When HfSnW2O10 (Cm) is calculated with GW (G0W0@r2SCAN), the calculated Eg (direct) is 1.761 eV.
We ran DFT-PBEsol on Ca4NiSe6 (R-3c, no. 167) and found that its E_f is -1.4 eV atom⁻¹.
We ran LDA (VWN) on Mo4W5 (C2/m, no. 12) (-3% (001) biaxial strain) and found that its density of states N(E) averaged over approximately EF ± 0.2 eV is 0.551 states/eV per atom.
When vacancy-ordered double perovskite Rb2SeBr6 (Fm-3m, no. 225) (+1.2% strain applied along the [111] axis) is calculated with DFT-PBEsol, the atomic volume is 32 Å³ per atom.
We ran vdW-DF-cx on aluminum niobate (P21212, no. 18) (+0.5% (100) biaxial strain) and found that its strain energy is 0.537 meV/atom and its mean in-plane stress σ∥ (positive = tensile) is 1.671 GPa.
When CsKNa2Mg4Bi4 (I4mm, no. 107) is calculated with DFT-HSE06, the calculated electronic band gap is 0.7 eV.
When LaAu2GeSb (P4/nmm, no. 129) is calculated with DFT-r2SCAN, the density of states N(E) averaged over approximately EF ± 0.2 eV is 0.308 states/eV per atom.
We ran DFT-r2SCAN on RhNi6Ag (P4/mmm, no. 123) (lattice parameters set to RhNi6Cu values) and found that its total magnetic moment per atom is 0.6 Bohr magnetons per atom.
When WMo2TiSe8 (P3m1) (+1.2% uniaxial strain along [11-20]) is calculated with rVV10, the calculated electronic band gap is 0.0 eV.
We ran DFT-PBEsol on InB3N3P (Amm2, no. 38) (external pressure of 4 GPa) and found that its atomic volume is 13 Å³ per atom.
When Nb3Cu4 (I4/mmm, no. 139) is calculated with DFT-r2SCAN, the density of states N(E) averaged over approximately EF ± 0.2 eV is 0.643 states/eV per atom.
When TiCu3Al2 (P63/mmc, no. 194) is calculated with DFT-PBEsol, the density of states N(E) averaged over approximately EF ± 0.4 eV is 0.465 states/eV per atom, the GH is 64.89 GPa, the E_VRH is 168.4 GPa, the stiffness matrix element C11 is 244.4 GPa, the stiffness matrix element C12 is 118.4 GPa and the stiffness matrix element C13 is 73.52 GPa.
When LiGaMn2O6 (R3) (spins alternating (0001) planes) is calculated with WC, the max. atomic spin moment ms is 2.494 μB.
When HfTaCN (P3m1, no. 156) is calculated with DFT-PBEsol, the E_f is -0.8 eV atom⁻¹.
When TaNbV2O6 (R3) (spins ferromagnetic) is calculated with rMS-RPBEl (remark: doubtful: it includes the strain energy of another functional's geometry), the E_f is -2.2 eV atom⁻¹.
When Be5Fe (F-43m, no. 216) is calculated with DFT-r2SCAN, the density of states N(E) averaged over approximately EF ± 0.2 eV is 0.459 states/eV per atom, the degree of spin polarisation around EF is -71.96 % and the max. atomic spin moment ms is 1.871 μB.
When In2Al4PSb5 (P3m1, no. 156) is calculated with DFT-r2SCAN, the E_f is -0.2 eV atom⁻¹.
We ran OFR2 on manganese(III) fluoride (Pm-3m, no. 221) (AFM, alternating (001) planes) and found that its density of states N(E) averaged over approximately EF ± 0.4 eV is 0.210 states/eV per atom and its max. atomic spin moment ms is 3.681 μB. Experiment gives MnF3 (monoclinic, C2/c) an ordered moment of 4 μB (for Mn, neutron diffraction).
When VPt3 (P63/mmc) is calculated with DFT-PBEsol, the density of states N(E) averaged over approximately EF ± 0.2 eV is 1.140 states/eV per atom, the degree of spin polarisation around EF is 7.94 %, the GH is 88.70 GPa, the E_VRH is 240.4 GPa, the max. atomic spin moment ms is 0.484 μB and the relative energy E_rel (reference: Pm-3m structure) is -6.98 meV/atom. Experiment gives VPt3 (phase not stated) an ordered moment of 1 μB (for V, 1.7 K, atomically ordered).
When Ag2CoSiTe4 (I-42m, no. 121) (+1.6% (001) biaxial strain) is calculated with PBEsol+DMFT, the largest long-lived d-shell local moment in the paramagnetic state is 1.915 μB and the maximum short-time (τ = 0) d-shell moment is 2.015 μB.
We ran DFT-PBEsol on Ni4HfSi3 (Cmm2, no. 35) and found that its E_f is -0.5 eV atom⁻¹.
We ran DFT-HSE06 on HfTiGe2O8 (I-4) (-0.8% biaxial strain in the (001) plane) and found that its calculated electronic band gap is 4.4 eV.
When Sc3SbIn2F14 (Imm2, no. 44) is calculated with PET-MAD-S 1.6 (machine-learned potential), the E_f is -3.4 eV atom⁻¹.
When Cr2Co3Ir3 (Fmmm) is calculated with PET-OMat-S (machine-learned potential), the E_f is -0.1 eV atom⁻¹.